When alpha-Sn (Fd-3m) is calculated with r2SCAN+rVV10, with independent particles, the imaginary refractive index k of the film at 193 nm is 1.94, the n (film, λ = 193 nm) is 0.59 and the thickness giving an optical density (OD) of 3 at a wavelength of 193 nm is 60 nm.

When Ca2LaZn (I4/mmm, No. 139) is calculated with r2SCAN+rVV10, with independent particles, the imaginary refractive index k of the film at 193 nm is 1.68, the n (film, λ = 193 nm) is 1.09 and the thickness giving an optical density (OD) of 3 at a wavelength of 193 nm is 67 nm.

When Ba2Ge3Zn5 (Ibam, No. 72) is calculated with r2SCAN, with independent particles, the imaginary refractive index k of the film at 193 nm is 1.99 and the n (film, λ = 193 nm) is 0.86.

When Co4MnTi3 (Im-3m, No. 229) is calculated with r2SCAN, with independent particles, the imaginary refractive index k of the film at 193 nm is 2.17, the n (film, λ = 193 nm) is 0.76 and the thickness giving an optical density (OD) of 3 at a wavelength of 193 nm is 53 nm.

We ran r2SCAN, with independent particles on Ca2Rh3Sb (R-3m, No. 166) and found that its imaginary refractive index k of the film at 193 nm is 1.63, its n (film, λ = 193 nm) is 1.42 and its thickness giving an optical density (OD) of 3 at a wavelength of 193 nm is 67 nm.

When beta-N4Si3 is calculated with r2SCAN with the gap of HSE06, with independent particles, the imaginary refractive index k of the film at 193 nm is 0.01 and the n (film, λ = 193 nm) is 2.36.

When PtSn4 (Ccce, No. 68) is calculated with r2SCAN, with independent particles, the imaginary refractive index k of the film at 193 nm is 2.19 and the n (film, λ = 193 nm) is 0.82.

We ran r2SCAN with the gap of HSE06, with independent particles on Ba2GdO6Ru (Fm-3m, No. 225) and found that its imaginary refractive index k of the film at 193 nm is 0.68, its n (film, λ = 193 nm) is 2.63 and its thickness giving an optical density (OD) of 3 at a wavelength of 193 nm is 151 nm.

When BiLaSr (I4/mmm, No. 139) is calculated with r2SCAN, with independent particles, the imaginary refractive index k of the film at 193 nm is 1.83, the n (film, λ = 193 nm) is 1.05 and the thickness giving an optical density (OD) of 3 at a wavelength of 193 nm is 61 nm.

We ran r2SCAN, with independent particles on CMn5Si (Cmcm, No. 63) and found that its imaginary refractive index k of the film at 193 nm is 2.05 and its n (film, λ = 193 nm) is 1.70.

We ran r2SCAN+D4, with independent particles on 1T-ZrTe2 (P-3m1) and found that its imaginary refractive index k of the film at 193 nm is 1.71 and its n (film, λ = 193 nm) is 1.67.

We ran r2SCAN, with independent particles on Ag3BO3 (R32, No. 155) and found that its imaginary refractive index k of the film at 193 nm is 0.79, its n (film, λ = 193 nm) is 1.91 and its thickness giving an optical density (OD) of 3 at a wavelength of 193 nm is 134 nm.

We ran r2SCAN, with independent particles on Hf2Ni2Si3 (C2/m) and found that its imaginary refractive index k of the film at 193 nm is 2.45, its n (film, λ = 193 nm) is 1.90 and its thickness giving an optical density (OD) of 3 at a wavelength of 193 nm is 43 nm.

When Bi4InSe7 (R-3m) is calculated with r2SCAN+rVV10 with the gap of HSE06, with independent particles, the imaginary refractive index k of the film at 193 nm is 1.59 and the n (film, λ = 193 nm) is 0.87.

We ran r2SCAN+U with the gap of HSE06, with independent particles on LuVO3 (Pnma) and found that its imaginary refractive index k of the film at 193 nm is 0.38 and its n (film, λ = 193 nm) is 2.48.

When Au2InGa2 (P63/mmc) is calculated with r2SCAN, with independent particles, the imaginary refractive index k of the film at 193 nm is 1.62, the n (film, λ = 193 nm) is 0.94 and the thickness giving an optical density (OD) of 3 at a wavelength of 193 nm is 70 nm.

We ran r2SCAN+rVV10 with the gap of HSE06, with independent particles on BeSb2Sn (I-42d, No. 122) and found that its imaginary refractive index k of the film at 193 nm is 2.46 and its n (film, λ = 193 nm) is 1.10.

When AgNiPd2O6 (C2/m) is calculated with r2SCAN with the gap of HSE06, with independent particles, the imaginary refractive index k of the film at 193 nm is 1.55, the n (film, λ = 193 nm) is 1.90 and the thickness giving an optical density (OD) of 3 at a wavelength of 193 nm is 68 nm.

We ran r2SCAN, with independent particles on Fe3Pd13 (Amm2) and found that its imaginary refractive index k of the film at 193 nm is 1.64, its n (film, λ = 193 nm) is 0.94 and its thickness giving an optical density (OD) of 3 at a wavelength of 193 nm is 69 nm.

We ran r2SCAN, with independent particles on FeCo5Al4 (R-3m) and found that its imaginary refractive index k of the film at 193 nm is 1.94, its n (film, λ = 193 nm) is 2.14 and its thickness giving an optical density (OD) of 3 at a wavelength of 193 nm is 54 nm.

We ran r2SCAN+rVV10, with independent particles on SSc3Se3 (Pm-3m, No. 221) and found that its imaginary refractive index k of the film at 193 nm is 1.49 and its n (film, λ = 193 nm) is 1.60.

When Ga16Rh7Ti6 (Fm-3m, No. 225) is calculated with r2SCAN, with independent particles, the imaginary refractive index k of the film at 193 nm is 2.27 and the n (film, λ = 193 nm) is 1.96.

When Ba2PbBiO6 (C2/m) is calculated with r2SCAN, with independent particles, the imaginary refractive index k of the film at 193 nm is 0.65, the n (film, λ = 193 nm) is 1.98 and the thickness giving an optical density (OD) of 3 at a wavelength of 193 nm is 161 nm.

We ran r2SCAN, with independent particles on Li3Pb (Fm-3m) and found that its imaginary refractive index k of the film at 193 nm is 1.74 and its n (film, λ = 193 nm) is 0.61.

When Ga2Mg2S5 (P-3m1, No. 164) is calculated with r2SCAN+rVV10 with the gap of HSE06, with independent particles, the imaginary refractive index k of the film at 193 nm is 1.76 and the n (film, λ = 193 nm) is 3.03.

We ran r2SCAN, with independent particles on K2NiF4-type O4Sr2V and found that its imaginary refractive index k of the film at 193 nm is 0.64 and its n (film, λ = 193 nm) is 2.18.

When Cd2MgTe4Zn (I-42m, No. 121) is calculated with r2SCAN with the gap of HSE06, with independent particles, the imaginary refractive index k of the film at 193 nm is 2.11 and the n (film, λ = 193 nm) is 2.05.

We ran r2SCAN+rVV10, with independent particles on Sc4GeTe3 (Cmmm) and found that its imaginary refractive index k of the film at 193 nm is 1.70 and its n (film, λ = 193 nm) is 1.89.

We ran r2SCAN, with independent particles on In3Zr5 (P6_3/mcm, No. 193) and found that its imaginary refractive index k of the film at 193 nm is 2.18, its n (film, λ = 193 nm) is 2.26 and its thickness giving an optical density (OD) of 3 at a wavelength of 193 nm is 48 nm.

We ran r2SCAN with the gap of HSE06, with independent particles on Hf2O6Ti (P4_2/mnm, No. 136) and found that its imaginary refractive index k of the film at 193 nm is 0.74 and its n (film, λ = 193 nm) is 2.10.

We ran r2SCAN, with independent particles on In7Te (Fm-3m) and found that its imaginary refractive index k of the film at 193 nm is 1.85 and its n (film, λ = 193 nm) is 0.23.

We ran r2SCAN, with independent particles on In2IrPr (Cmcm, No. 63) and found that its imaginary refractive index k of the film at 193 nm is 2.15 and its n (film, λ = 193 nm) is 1.35.